r²SCAN predicts that the (101) face of silver iron disulfide (No. 122) (top layer a half layer of S, then Fe) has a surface energy of 0.87 J/m².

r²SCAN predicts that η-Ti3N2 (R-3m) has a formation energy per atom of -1.67 eV per atom.